Computed values

## YSc3Cu4 in P4/mmm
r2SCAN results
mean Bader charge on yttrium atoms: 1.51 e
mean Bader charge on scandium atoms: 1.48 e
mean Bader charge on copper atoms: -1.49 e

## Na3CrSiO4(CO3) in P21/m
r2SCAN+U results
average volume of sodium atoms by Bader partitioning: 8.4 Å^3
average volume of chromium atoms by Bader partitioning: 8.1 Å^3
average volume of silicon atoms by Bader partitioning: 2.8 Å^3
average volume of carbon atoms by Bader partitioning: 3.5 Å^3
average volume of oxygen atoms by Bader partitioning: 15.6 Å^3

## Li2CdI4 in I-4
r2SCAN+rVV10 results
DOS effective mass md* of the conduction band: 0.43 m_0
conduction band effective density of states Nc at 300 K: 7e+18 per cm³
energy difference between the first and second conduction bands: 1.26 eV
hole effective mass: 1.3 m_0
valence band DOS mass: 3.3 m_0
effective density of states in the valence band at 300 K: 1.5e+20 per cm³

## BaCaSi in P4/nmm
r2SCAN results
shortest Ca–Si distance: 3.06 angstrom
shortest Ba–Si distance: 3.32 angstrom

## breathing pyrochlore CuInCr4S8
HSE06 results
calculated VBM–CBM gap: 1.8 eV

## Ni10Ga6B in P-31m
r2SCAN results
mean atomic volume: 11 Å^3/atom

## SrSe2 in Pnma
r2SCAN+rVV10 results
calculated VBM–CBM gap: 0.7 eV

## Ti(HAsO4)2·H2O in P21/c
r2SCAN+rVV10 shifted to the HSE06 gap results
direct absorption onset at α = 1 μm⁻¹: 5.02 eV
calculated excess of the optical onset over the energy gap: 0.04 eV
direct absorption onset at α = 10 μm⁻¹: 5.22 eV
α_dir(589 nm): 0.00 per μm
ideal solar conversion efficiency of a 0.5 micron thick PV cell without phonon-assisted absorption: 0.0 %

## Sc2Ag in I4/mmm
r2SCAN results
(ρλ)_max (worst transport axis): 31.1 ×10⁻¹⁶ Ω m²
spin polarisation of the current: -16 %

## AuTeO4 in P21/c
r2SCAN results
average volume of gold atoms by Bader partitioning: 17.3 Å^3
average volume of tellurium atoms by Bader partitioning: 8.8 Å^3
average volume of oxygen atoms by Bader partitioning: 11.7 Å^3

## Ca5Pd2Si in I4/mcm
r2SCAN results
g(EF): 0.51 per eV per atom

## LaPd4Al8 in I4/mmm
r2SCAN results
rigidity modulus: 75.2 GPa
Young modulus: 189 GPa
Poisson's ratio (μ): 0.25
calculated density: 6.04 g/cc
bulk modulus under hydrostatic loading: 127 GPa
Ranganathan–Ostoja-Starzewski anisotropy index: 0.13

## ZrCu2Zn in P63/mmc
r2SCAN results
unscreened Drude plasma energy: 4.10 eV
minimum unscreened plasma energy over polarizations: 3.43 eV
energy of the lowest-lying plasmon: 14.25 eV
solar absorptance at zero transmittance: 47 %
visible light transmittance of a 10 nm film: 25 %
width of the hyperbolic frequency range: 0.00 eV

## Hf10Si7 in P-31m
r2SCAN results
reflectance at 450 nm: 46 %
reflectance at 550 nm: 47 %
reflectance at 633 nm: 49 %
reflectance at 650 nm: 50 %

## Al2TeO6 in P42/mnm
r2SCAN results
effective mass of holes in the a–b plane: 1.2 m_0
hole effective mass along the c axis: 1.8 m_0

## RhPt5In2 in Pbam
r2SCAN results
unscreened Drude plasma energy: 4.58 eV
minimum unscreened plasma energy over polarizations: 4.52 eV
energy of the lowest-lying plasmon: 22.62 eV
−Re(ε)/Im(ε) at a wavelength of 633 nm: 0.01
solar absorptance at zero transmittance: 37 %
visible light transmittance of a 10 nm film: 14 %

## YZr2Ga4 in I4/mmm
r2SCAN results
per-atom electron population of the occupied Ga(4p) states: 2.2
mean energy of the filled gallium 4p states measured from the Fermi level: -2.63 eV

## La2YCuTe5 in Cmc21
r2SCAN+rVV10 shifted to the HSE06 gap results
index of refraction for a-polarized light (589 nm): 3.56
nb(589 nm): 3.90
refractive index at 589 nm for light polarized along c: 3.71

## Ag5PTe2S4 in Amm2
r2SCAN results
calculated density: 5.71 g/cc

## Ti3Co2Ga in P4/mmm
r2SCAN results
(ρλ)_max (worst transport axis): 19.8 ×10⁻¹⁶ Ω m²
spin polarisation of the current: 40 %

## Cs2AgVBr6 in Fm-3m
HSE06 results
max. abs. magnetic moment per V atom (within atomic spheres): 1.86 Bohr magnetons

## CsHg2InI4 in P1
r2SCAN+rVV10 results
average volume of cesium atoms by Bader partitioning: 40.8 Å^3
average volume of mercury atoms by Bader partitioning: 43.5 Å^3
average volume of indium atoms by Bader partitioning: 21.2 Å^3
average volume of iodine atoms by Bader partitioning: 48.5 Å^3

## YSc2MgZn4 in R-3m
r2SCAN results
L* value: 77
a* value: 0.00
b* coordinate in CIELAB colour space: 1
CIELAB chroma: 1

## Sc5ZrZn4 in P4/mmm
r2SCAN results
mean atomic volume: 20 Å^3/atom

## C13H9CoNO5 in C2/c
r2SCAN+rVV10 results
stiffness coefficient c44: 6.5 GPa
stiffness coefficient c55: 20.7 GPa
stiffness coefficient c66: 7.7 GPa
stiffness coefficient c15: 32.6 GPa
stiffness coefficient c25: 10.1 GPa
stiffness coefficient c35: 9.9 GPa

## Cu3GeCl2F6 in C2/m
HSE06 results
calculated VBM–CBM gap: 0.0 eV

## NbNi3 in Pmmn
r2SCAN results
g(EF): 0.63 per eV per atom

## BiPd2Se3 in P-3m1
r2SCAN results
plasma energy: 3.38 eV
root-mean-square Fermi velocity: 4.77 ×10⁵ m/s
λ × ρ0: 22.0 ×10⁻¹⁶ Ω m²
ħω_p,min: 3.36 eV
largest principal plasma frequency: 3.41 eV
ρ × λ (best axis): 20.4 ×10⁻¹⁶ Ω m²

## CuRh2O6 in Pmn21
r2SCAN results
splitting between the top valence band and the next same-spin band: 0.00 eV

## Na3AcBi2S6 in C2/m
r2SCAN+rVV10 shifted to the HSE06 gap results
direct absorption onset at α = 1 μm⁻¹: 3.26 eV
calculated excess of the optical onset over the energy gap: 0.22 eV
direct absorption onset at α = 10 μm⁻¹: 3.46 eV
α_dir(589 nm): 0.00 per μm
ideal solar conversion efficiency of a 0.5 micron thick PV cell without phonon-assisted absorption: 2.4 %

## Tl2NpO2Cl4 in C2/m
r2SCAN+U results
site-resolved magnetic moment (Np): 0.81 Bohr magnetons
site-resolved magnetic moment (O): -0.04 Bohr magnetons

## La2ScAl in P21/m
r2SCAN results
rigidity modulus: 22.8 GPa
Young modulus: 57.9 GPa
Poisson's ratio (μ): 0.27
calculated density: 5.10 g/cc
bulk modulus under hydrostatic loading: 41.4 GPa
Ranganathan–Ostoja-Starzewski anisotropy index: 0.34